formula; case; functional; result
aqueous species IrCl5(H2O)⁻; octahedral, doublet; ωB97M-V/SMD//B3LYP-D4 with no outer waters; "HOMO level -9.507 eV; LUMO energy (may be a diffuse state) -2.746 eV; implicit-solvent free energy of solvation -228.9 kJ mol⁻¹; dipole moment (origin at the center of mass) 8.68 D"
[Ti(NH3)(H2O)5]³⁺ dissolved in water; octahedral, doublet; ωB97M-V/SMD//B3LYP-D4 with no outer waters; "HOMO level -9.896 eV; LUMO energy (may be a diffuse state) -0.292 eV; implicit-solvent free energy of solvation -1903.9 kJ mol⁻¹; dipole moment (origin at the center of mass) 1.80 D"
aqueous [IrCl3(H2O)3]⁺; octahedral, doublet; ωB97M-V/SMD//B3LYP-D4 with no outer waters; "HOMO level -10.285 eV; LUMO energy (may be a diffuse state) -3.486 eV; implicit-solvent free energy of solvation -391.3 kJ mol⁻¹; dipole moment (origin at the center of mass) 16.94 D"
aqueous [In(NH3)6]³⁺; octahedral, singlet; ωB97M-V/SMD//B3LYP-D4 with no outer waters; "HOMO level -11.334 eV; LUMO energy (may be a diffuse state) 0.070 eV; implicit-solvent free energy of solvation -1741.6 kJ mol⁻¹; dipole moment (origin at the center of mass) 0.01 D"
aqueous [MoO3(C2H4NO2)2]²⁻; "distorted octahedral, singlet, ligand bound by 2 amine N and 1 carboxyl O; ligand, in any protonation state: glycinate"; ωB97M-V/SMD//B3LYP-D4 with no outer waters; "HOMO level -9.648 eV; LUMO energy (may be a diffuse state) 0.924 eV; implicit-solvent free energy of solvation -824.0 kJ mol⁻¹; dipole moment (origin at the center of mass) 10.34 D"
[MgCl(OH)(H2O)4]⁰(aq); octahedral, singlet; ωB97M-V/SMD//B3LYP-D4 with no outer waters; "HOMO level -9.750 eV; LUMO energy (may be a diffuse state) 0.519 eV; implicit-solvent free energy of solvation -167.3 kJ mol⁻¹; molecular dipole moment 6.43 D"
[Sc(OH)3(H2O)3]⁰(aq); distorted octahedral, singlet; ωB97M-V/SMD//B3LYP-D4 with no outer waters; "HOMO level -10.363 eV; LUMO energy (may be a diffuse state) 0.511 eV; implicit-solvent free energy of solvation -275.0 kJ mol⁻¹; molecular dipole moment 19.65 D"
aqueous [Zr(C5H7O2)(OH)3(H2O)]; "distorted octahedral, singlet, ligand bound by 2 carbonyl O; ligand, in any protonation state: acetylacetonate"; ωB97M-V/SMD//B3LYP-D4 with no outer waters; "HOMO level -9.061 eV; LUMO energy (may be a diffuse state) 0.421 eV; implicit-solvent free energy of solvation -130.0 kJ mol⁻¹; molecular dipole moment 12.25 D"
aqueous [Ce(C3H2O4)(H2O)8]⁺; "tricapped trigonal prismatic, doublet, ligand bound by 1 carboxyl O; ligand, in any protonation state: malonate"; ωB97M-V/SMD//B3LYP-D4 with no outer waters; "HOMO level -8.966 eV; LUMO energy (may be a diffuse state) 0.309 eV; implicit-solvent free energy of solvation -587.3 kJ mol⁻¹; dipole moment (origin at the center of mass) 32.81 D"
[Ni(C2H6NO)(H2O)4]⁺(aq); "octahedral, triplet, ligand bound by 1 alcohol O and 1 amine N; ligand, in any protonation state: ethanolamine"; ωB97M-V/SMD//B3LYP-D4 with no outer waters; "HOMO level -8.804 eV; LUMO energy (may be a diffuse state) 0.544 eV; implicit-solvent free energy of solvation -336.6 kJ mol⁻¹; dipole moment (origin at the center of mass) 9.42 D"
aqueous species TiOF3(OH)²⁻; distorted square pyramidal, singlet; ωB97M-V/SMD//B3LYP-D4 with no outer waters; "HOMO level -9.900 eV; LUMO energy (may be a diffuse state) 0.950 eV; implicit-solvent free energy of solvation -901.9 kJ mol⁻¹; dipole moment (origin at the center of mass) 3.05 D"
[Sr(NH2OH)(H2O)7]²⁺ complex in water; "dodecahedral, singlet, ligand bound by 1 amine N, protonated at O on N; ligand, in any protonation state: hydroxylamine"; ωB97M-V/SMD//B3LYP-D4 with no outer waters; "HOMO level -10.514 eV; LUMO energy (may be a diffuse state) 0.260 eV; implicit-solvent free energy of solvation -819.5 kJ mol⁻¹; dipole moment (origin at the center of mass) 8.63 D"
[Cu(C2H4NO2)(OH)(H2O)2]⁰(aq); "square pyramidal, doublet, ligand bound by 1 amine N and 1 carboxyl O; ligand, in any protonation state: glycinate"; ωB97M-V/SMD//B3LYP-D4 with no outer waters; "HOMO level -9.479 eV; LUMO energy (may be a diffuse state) 0.075 eV; implicit-solvent free energy of solvation -158.2 kJ mol⁻¹; molecular dipole moment 6.75 D"
aqueous [NbO(H3SiO4)(OH)2(H2O)2]; "distorted octahedral, singlet, ligand bound by 1 O, protonated at O ×3; ligand, in any protonation state: silicate"; ωB97M-V/SMD//B3LYP-D4 with no outer waters; "HOMO level -10.960 eV; LUMO energy (may be a diffuse state) 0.528 eV; implicit-solvent free energy of solvation -171.5 kJ mol⁻¹; molecular dipole moment 14.99 D"
aqueous [TiO(C3H2O4)(OH)2]²⁻; "distorted square pyramidal, singlet, ligand bound by 2 carboxyl O; ligand, in any protonation state: malonate"; ωB97M-V/SMD//B3LYP-D4 with no outer waters; "HOMO level -9.783 eV; LUMO energy (may be a diffuse state) 0.873 eV; implicit-solvent free energy of solvation -806.8 kJ mol⁻¹; dipole moment (origin at the center of mass) 2.80 D"
[MoF(OH)2(H2O)3]⁰(aq); octahedral, quartet; ωB97M-V/SMD//B3LYP-D4 with no outer waters; "HOMO level -7.327 eV; LUMO energy (may be a diffuse state) 0.538 eV; implicit-solvent free energy of solvation -250.2 kJ mol⁻¹; molecular dipole moment 16.99 D"
aqueous [Rh(OH)2(H2O)4]⁺; octahedral, singlet; ωB97M-V/SMD//B3LYP-D4 with no outer waters; "HOMO level -9.577 eV; LUMO energy (may be a diffuse state) 0.430 eV; implicit-solvent free energy of solvation -360.8 kJ mol⁻¹; dipole moment (origin at the center of mass) 6.80 D"
water-solvated cation C3H8NO3⁺; "singlet, protonated at alcohol O, amine N and carboxyl O; ligand, in any protonation state: L-serinate"; ωB97M-V/SMD//B3LYP-D4 with no outer waters; "HOMO level -10.871 eV; LUMO energy (may be a diffuse state) 0.799 eV; implicit-solvent free energy of solvation -323.8 kJ mol⁻¹; dipole moment (origin at the center of mass) 8.11 D"
aqueous species Si(C7H4O3)(OH)3⁻; "trigonal bipyramidal, singlet, ligand bound by 1 carboxyl O and 1 phenolic O; ligand, in any protonation state: salicylate"; ωB97M-V/SMD//B3LYP-D4 with no outer waters; "HOMO level -8.688 eV; LUMO energy (may be a diffuse state) 0.786 eV; implicit-solvent free energy of solvation -261.2 kJ mol⁻¹; dipole moment (origin at the center of mass) 10.98 D"
aqueous [Zn(C3H4N2)(H2O)5]²⁺; "octahedral, singlet, ligand bound by 1 ring N, protonated at ring N; ligand, in any protonation state: pyrazole"; ωB97M-V/SMD//B3LYP-D4 with no outer waters; "HOMO level -9.912 eV; LUMO energy (may be a diffuse state) 0.317 eV; implicit-solvent free energy of solvation -843.6 kJ mol⁻¹; dipole moment (origin at the center of mass) 11.44 D"